Calculated properties

* gas-phase reaction InMe2(OMe) → InHMe2 + HCHO: transition-state theory on ωB97M-V//PBE0-D3(BJ) (remark: not checked against measurements; the saddle lies below the separated products) log10 of the first-order rate coefficient at the high-pressure limit, in s⁻¹, at 200 °C -1.1, log10 of the first-order rate coefficient at the high-pressure limit, in s⁻¹, at 300 °C 1.4, log10 of the first-order rate coefficient at the high-pressure limit, in s⁻¹, at 400 °C 3.2
* the gas-phase reaction Ta(NtBu)(NMe2)3 → Ta(NtBu)H(NMe2)2 + MeN=CH2: transition-state theory on r²SCAN-D4//PBE0-D3(BJ) (remark: not checked against measurements; the saddle lies below the separated products) log10 of the first-order rate coefficient at the high-pressure limit, in s⁻¹, at 200 °C -7.2, log10 of the first-order rate coefficient at the high-pressure limit, in s⁻¹, at 300 °C -3.6, log10 of the first-order rate coefficient at the high-pressure limit, in s⁻¹, at 400 °C -1.1